compound	space group	case	experimental value	theory	remark	result
CaMg2Ag2Sn2	R-3m	(0001) surface, ending in half a plane of Ca over Sn	-	r²SCAN	-	outward relaxation of surface Ca atoms relative to the slab center -0.49 Å
In6Se7(100)	No. 11	top layer half a plane of Se, then In, In, In, Se, 2 Se, half a plane of Se and In	-	r²SCAN+rVV10	-	γ_surf 0.6 J m⁻²
MgHgTe2	No. 122	mercury vacancy (V_Hg)	-	r²SCAN+rVV10 with HSE06 band edges	further charges may be stable	PL FWHM (300 K, electron capture, initial charge -1) 0.35 eV
NaYRuH6	No. 216	sodium-site praseodymium (Pr_Na)	-	r²SCAN with HSE06 band edges	further charges may be stable	non-4f unpaired-electron count for net charge +2 0.00; non-4f unpaired-electron count for net charge +1 1
double perovskite La2MgGeO6(10-11)	-	top layer half a plane of Mg, then O	-	r²SCAN	-	γ_surf 1.8 J m⁻²
Hg2BeTe3	No. 36	tellurium-on-mercury antisite (Te_Hg)	-	r²SCAN+rVV10 with HSE06 band edges	further charges may be stable	no. of unpaired e⁻ (charge +2) 0.00; no. of unpaired e⁻ (charge +1) 1; no. of unpaired e⁻ (charge 0) 0.00; no. of unpaired e⁻ (charge -2) 0.00
Ba3Sr3Sb2N2	P63/mmc	C on Sb's site, site 2a at 0 0 0, in the growth that favours it most	-	r²SCAN+rVV10 with HSE06 band edges	-	defect formation energy at mid-gap 3.49 eV
iron(II,III) oxide (Fe3O4)	No. 74	(101) slab, top layer half a plane of Fe, then Fe and 4 O	Fe3O4 (magnetite, Fd-3m): work function = 5.2 eV (approximate value)	r²SCAN	-	work function Φ 4.2 eV